With DFT-r2SCAN, we obtain for the (110) surface of ScTaFe2 (space group Fm-3m) an electron work function of 4.1 eV.

Calculations on ScTi2Tc4(01-15) surface (space group R-3m, rhombohedral) with DFT-r2SCAN yield an electron work function of 3.8 eV.